[CCSD(T)//ωB97X-D3(BJ)] gas-phase dissociative electron attachment e⁻ + C3H8 → nPr⁻ + H, parent molecule: propane (remark: not checked against measurements): 0 K thermochemical limit for the reaction = 4.31 eV
[ωB97M-V//ωB97X-D3(BJ)] gas-phase dissociative ionization e⁻ + Ta(tBu)Cl4 → TaCl4 + tBu⁺ + 2 e⁻ (remark: not checked against measurements): 0 K thermochemical limit for the reaction = 8.45 eV
[B2GP-PLYP-D3(BJ)//ωB97X-D3(BJ)] gas-phase dissociative ionization e⁻ + BCl2(NHtBu) → BCl2 + NHtBu⁺ (rearranged) + 2 e⁻ (remark: not checked against measurements): 0 K thermochemical limit for the reaction = 10.46 eV
[r²SCAN-D4//ωB97X-D3(BJ)] gas-phase dissociative electron attachment e⁻ + MoMeF5 → MoMeF4 + F⁻ (remark: not checked against measurements): 0 K thermochemical limit for the reaction = 0.35 eV
[PBE0-D3(BJ)//ωB97X-D3(BJ)] gas-phase dissociative electron attachment e⁻ + Ru(EtCp)Et → RuEt⁻ + EtCp (remark: not checked against measurements): 0 K thermochemical limit for the reaction = 3.48 eV
[B2GP-PLYP-D3(BJ)//ωB97X-D3(BJ)] ion-pair production in the gas phase (e + CF₃CH₂CHF₂ → CHF₂CH₂CF₂⁺ + F⁻ + e), parent molecule: 1,1,1,3,3-pentafluoropropane (remark: not checked against measurements): 0 K thermochemical limit for the reaction = 9.94 eV
[CCSD(T)//ωB97X-D3(BJ)] GeOI + I⁺ + 2e⁻ channel in the electron ionization of gas-phase GeOI₂ (remark: not checked against measurements): 0 K thermochemical limit for the reaction = 12.31 eV
[ωB97M-V//ωB97X-D3(BJ)] gas-phase ion-pair formation e⁻ + GeEtCl → GeCl⁻ + C2H5⁺ + e⁻ (remark: not checked against measurements): 0 K thermochemical limit for the reaction = 9.30 eV
[B2GP-PLYP-D3(BJ)//ωB97X-D3(BJ)] gas-phase dissociative electron attachment e⁻ + Ta(OMe)3 → Ta(OMe)2 + OCH3⁻ (remark: not checked against measurements; a ground state's spin is unsure): 0 K thermochemical limit for the reaction = 3.37 eV
[PBE0-D3(BJ)//ωB97X-D3(BJ)] the gas-phase ion-pair formation e⁻ + Ir(CO)(NH3) → Ir(NH3)⁻ (as loosely held pieces) + CO⁺ + e⁻ (remark: not checked against measurements): 0 K thermochemical limit for the reaction = 16.86 eV
[B2GP-PLYP-D3(BJ)//ωB97X-D3(BJ)] gas-phase dissociative electron attachment e⁻ + ZnEt(nBu) → ZnEt + nBu⁻ (remark: not checked against measurements): 0 K thermochemical limit for the reaction = 2.92 eV
[r²SCAN-D4//ωB97X-D3(BJ)] ion-pair production in the gas phase (e + RuO₂Br₂ → RuOBr₂⁺ + O⁻ + e) (remark: not checked against measurements): 0 K thermochemical limit for the reaction = 11.93 eV
[B2GP-PLYP-D3(BJ)//ωB97X-D3(BJ)] electron-induced heterolytic dissociation IrI(CO)₂ → IrI(CO)⁻ + CO⁺ in the gas phase (remark: not checked against measurements): 0 K thermochemical limit for the reaction = 13.32 eV
[PBE0-D3(BJ)//ωB97X-D3(BJ)] the gas-phase ion-pair formation e⁻ + GeH(NMe2)2 → Ge(NMe2)2⁺ + H⁻ + e⁻ (remark: not checked against measurements): 0 K thermochemical limit for the reaction = 7.96 eV
[B2GP-PLYP-D3(BJ)//ωB97X-D3(BJ)] gas-phase dissociative ionization e⁻ + MoCl(NCMe) → Mo(NCMe)⁺ (rearranged) + Cl + 2 e⁻, NCMe: acetonitrile (remark: not checked against measurements; a ground state's spin is unsure): 0 K thermochemical limit for the reaction = 10.08 eV
[B2GP-PLYP-D3(BJ)//ωB97X-D3(BJ)] the gas-phase dissociative ionization e⁻ + IrMe(CO) → Ir(CO) + CH3⁺ + 2 e⁻ (remark: not checked against measurements): 0 K thermochemical limit for the reaction = 12.20 eV